DFT results

## rutile SnO2 (space group P42/mnm), Tc on Sn's site, in its lowest form at each charge
r²SCAN results
remark: not checked against measurements
relaxation volume of the defect with charge +1, electron chemical potential at the VBM: -4.7 Å3
Ω_rel for q = +1 with E_F at the conduction-band minimum: 3.9 Å3

## the reaction Ir(hfac)(CO)2(g) + 3/4 AlH3(N(CH3)3)(g) → Ir(s) + 3/4 AlH2(hfac)(g) + 1/2 CF3CHO(g) + 3/4 N(CH3)3(g) + 1/8 C2H4(g) + 2 CO(g), hfac: hexafluoroacetylacetonate
ωB97M(2) with measured sublimation enthalpies results
remark: the same calculation in ωB97M-V missed its lab check
enthalpy change of the reaction at 298 K: 0.70 eV